Simulation summary

compound; case; functional; remark; result
fluorinated monoclinic HfO2(-111), with 18.3 F per nm²; ligand transfer F* + Al(CH3)3 → CH3* + AlF(CH3)2, which hands CH3 to a top Hf atom (originally bonded to 5 F and 3 O), 1.31 nm² cell; r2SCAN+rVV10; "not checked against measurements; the starting site has a lower form; the surface is metastable, as it has a lower form"; "energy of the most strongly bound state found (relative to the separated reactants) -1.72 eV; reaction energy (from the most strongly bound state found to the separated products) 1.95 eV"
β-ZrF4(100) with one added ZrF4 unit; "ligand transfer F* + AlCl(CH3)2 → Cl* + AlF(CH3)2, which hands Cl to the added Zr atom (originally bonded to 6 F; already with 1 Cl in place of as many F), 1.54 nm² cell"; rev-vdW-DF2//r2SCAN+rVV10; not checked against measurements; "energy of the most strongly bound state found (relative to the separated reactants) -1.46 eV; reaction energy (from the most strongly bound state found to the separated products) 1.72 eV"
F-covered GaN(0001) having three F atoms for each four uppermost Ga; ligand transfer F* + TiCl4 → Cl* + TiFCl3, which hands Cl to a top Ga atom (originally bonded to 3 N and 3 F), periodic surface cell, 1.40 nm² in area; HSE06-D3(BJ)//r2SCAN+rVV10; "not checked against measurements; the polar slab has an unscreened field"; energy of the most strongly bound state found (relative to the separated reactants) -3.62 eV
fluorinated wurtzite ZnO (10-10) surface with an F coverage of 11.9 nm⁻²; ligand transfer F* + SiHCl3 → Cl* + SiHFCl2, which hands Cl to a top Zn atom (originally bonded to 4 F and 1 O), periodic surface cell, 1.34 nm² in area; ωB97M-V//r2SCAN+rVV10; "not checked against measurements; the surface is metastable, as it has a lower form"; energy of the most strongly bound state found (relative to the separated reactants) -1.62 eV
MgF2(110) slab; ligand transfer F* + SiCl3(CH3) → Cl* + SiFCl2(CH3), which hands Cl to a top Mg atom (originally bonded to 5 F), periodic surface cell, 1.58 nm² in area; ωB97M-V//r2SCAN+rVV10; not checked against measurements; energy of the most strongly bound state found (relative to the separated reactants) -1.33 eV
LaF3(0001) slab; "ligand transfer F* + AlCl(CH3)2 → Cl* + AlF(CH3)2, which hands Cl to a top La atom (originally bonded to 9 F; already with 1 Cl in place of as many F), periodic surface cell, 1.33 nm² in area"; HSE06-D3(BJ)//r2SCAN+rVV10; not checked against measurements; energy of the most strongly bound state found (relative to the separated reactants) -2.40 eV
LiF(100) slab; ligand transfer F* + BFCl2 → Cl* + BF2Cl, which hands Cl to a top Li atom (originally bonded to 5 F), periodic surface cell, 1.18 nm² in area; ωB97M-V//r2SCAN+rVV10; not checked against measurements; "energy of the most strongly bound state found (relative to the separated reactants) -1.24 eV; reaction energy (from the most strongly bound state found to the separated products) 0.85 eV"
(010) surface of fluorinated β-Ga2O3, 11.6 F atoms/nm²; ligand transfer F* + SiHCl(CH3)2 → Cl* + SiHF(CH3)2, which hands Cl to a top Ga atom (originally bonded to 3 F and 2 O), periodic surface cell, 1.37 nm² in area; r2SCAN+rVV10; "not checked against measurements; the surface is metastable, as it has a lower form"; energy of the most strongly bound state found (relative to the separated reactants) -1.93 eV